Simulation summary

formula; symmetry; functional; result
C13H9N5O5Zn; No. 15; r²SCAN+rVV10; "electron effective mass along a direction 2° from [001] 3.1 m_0; effective electron mass in the b direction 28 m_0"
ScVNi2Sn2; Pmn21; r2SCAN; "electron effective mass along [001] 0.91 m_0; me* along a 1.4 m_0; effective electron mass in the b direction 2.8 m_0"
Ag2MnF6; No. 136; r²SCAN+U; effective mass of conduction electrons within the a–b plane 1.0 m_0
NaAuUSe3; Cmcm; r²SCAN+rVV10; "electron effective mass along [001] 1.3 m_0; me* along a 6.5 m_0"
Sr3(SeO3)2I2; No. 5; r2SCAN; "me* along a 1.8 m_0; effective electron mass in the b direction 3.1 m_0; me* (⊥ ab) 4.4 m_0"
KNaZrS3; No. 15; r²SCAN+rVV10; "effective mass of electrons at an angle of 6° to [10−1] 0.74 m_0; effective mass of electrons at an angle of 4° to [101] 1.8 m_0; effective electron mass in the b direction 2.4 m_0"
Sr2Cu(PO4)2; C2/m; r2SCAN; "effective electron mass in the b direction 6.2 m_0; me* (3° from [100]) 14 m_0"
CaOsF6; No. 148; r2SCAN; electron effective mass along [001] 31 m_0
Pm2GeI2; P-3m1; r²SCAN+rVV10; "effective mass of conduction electrons within the a–b plane 0.21 m_0; electron effective mass along [001] 1.2 m_0"
SrSe2; C2/c; r²SCAN+rVV10; "me* along a 0.094 m_0; effective electron mass in the b direction 0.36 m_0; me* (⊥ ab) 7.1 m_0"
CaBi2FeO6; No. 146; r²SCAN+U; "effective mass of conduction electrons within the a–b plane 8.7 m_0; electron effective mass along [001] 24 m_0"
C14H22Cd2N6O12; No. 2; r²SCAN+rVV10; "electron effective mass at 6° from the b axis 13 m_0; CB effective mass me* at 5° from the a* direction 47 m_0"
C15H16N2S; No. 2; r²SCAN+rVV10; "effective mass of electrons at an angle of 11° to [01−1] 0.98 m_0; effective mass of electrons at an angle of 21° to [1−1−1] 1.9 m_0; effective mass of electrons at an angle of 17° to [111] 6.0 m_0"
K2RuCl6; No. 12; r²SCAN+rVV10; "electron effective mass along a direction 8° from [001] 15 m_0; effective electron mass in the b direction 22 m_0; CB effective mass me* at 8° from the a* direction 33 m_0"
RbMnBr2Cl; No. 166; r²SCAN+U+rVV10; effective mass of conduction electrons within the a–b plane 2.0 m_0
TmNiO3; No. 14; r²SCAN+U; "effective electron mass in the b direction 0.96 m_0; effective mass of electrons at an angle of 14° to [10−1] 1.7 m_0; effective mass of electrons at an angle of 22° to [101] 2.3 m_0"
AgCo2F6; No. 2; r²SCAN+U; "effective mass of electrons at an angle of 10° to [11−1] 2.0 m_0; effective mass of electrons at an angle of 18° to [101] 8.2 m_0; effective mass of electrons at an angle of 15° to [1−1−1] 15 m_0"
Rb5O2Cl; No. 140; r²SCAN+rVV10; "effective mass of conduction electrons within the a–b plane 0.44 m_0; electron effective mass along [001] 0.39 m_0"
Sr6ZnTc2O12; No. 12; r2SCAN; "effective electron mass in the b direction 1.1 m_0; me* along a 1.6 m_0"
CsNpCl6; No. 166; r²SCAN+rVV10; effective mass of conduction electrons within the a–b plane 3.8 m_0
GaTaVO6; No. 102; r²SCAN+U; "effective mass of conduction electrons within the a–b plane 10 m_0; electron effective mass along [001] 46 m_0"
C17H17N3O2; Pc; r²SCAN+rVV10; "electron effective mass along [001] 1.6 m_0; effective electron mass in the b direction 12 m_0"
Pb5Ga3F19; No. 108; r2SCAN; "effective mass of conduction electrons within the a–b plane 1.6 m_0; electron effective mass along [001] 1.1 m_0"
SnS2; No. 122; r²SCAN+rVV10; "effective mass of conduction electrons within the a–b plane 0.33 m_0; electron effective mass along [001] 0.37 m_0"
Ba2MnZrS5; No. 36; r²SCAN+rVV10; "me* along a 0.29 m_0; electron effective mass along [001] 1.0 m_0; effective electron mass in the b direction 5.0 m_0"
Na3SrEu2Bi3; No. 38; r²SCAN+rVV10; "me* along a 0.077 m_0; effective electron mass in the b direction 0.17 m_0; electron effective mass along [001] 0.20 m_0"
Sr2YCo2GaO7; Ima2; r²SCAN+U; "electron effective mass along [001] 0.56 m_0; effective electron mass in the b direction 0.58 m_0; me* along a 1.6 m_0"
BaV3O8; No. 11; r²SCAN+U; "me* (6° from [100]) 5.9 m_0; effective electron mass in the b direction 10 m_0; electron effective mass along a direction 6° from the reciprocal axis c* 38 m_0"
Y3CrSe6; No. 58; r2SCAN; "electron effective mass along [001] 0.30 m_0; me* along a 0.59 m_0; effective electron mass in the b direction 0.60 m_0"
MnTiS4; No. 10; r²SCAN+rVV10; "effective electron mass in the b direction 0.62 m_0; CB effective mass me* at 5° from the a* direction 0.78 m_0; electron effective mass along a direction 5° from [001] 3.0 m_0"
MgCr2S4; P-3m1; r²SCAN+rVV10; "effective mass of conduction electrons within the a–b plane 1.3 m_0; electron effective mass along [001] 2.3 m_0"
Rb6H4Se; Cmcm; r²SCAN+rVV10; "me* along a 1.1 m_0; effective electron mass in the b direction 1.4 m_0; electron effective mass along [001] 1.7 m_0"